Calculated properties

Q: What does r2SCAN+rVV10 give for a surface Ru atom (bonded to 9 Ru, and to N of the adsorbate; 1.1 Å below the adsorbate-free surface's top heavy atom) beside intact adsorbed HNEtMe on Ru(0001) with one hcp-bound O atom per four top-layer Ru atoms (2×2 periodicity) (coverage 0.99 × 10¹⁴ cm⁻²)?
A: The minimum Ru–Ru bond length is 2.61 Å, the max. Ru-Ru bond distance is 2.73 Å and the length of the Ru-N bond to the adsorbed species is 2.28 Å.